DFT results

Within TASK, an As dangling bond (backed by one As, one Ga and one In) with S in place of the As near the interface of Al2O3 on As-terminated In0.5Ga0.5As(001) (0.9 Å beneath the top (001) surface of In₀.₅Ga₀.₅As, As-terminated, in contact with Al₂O₃, interface 1) (remark: one site in one model; shallow levels aren't counted; includes a wider rearrangement of the stack) is found to have a most stable defect charge state with the Fermi energy at the valence-band maximum of In₀.₅Ga₀.₅As of 0.00 e and a favored charge state under n-type-limit conditions, E_F = E_C of In₀.₅Ga₀.₅As of -2 e.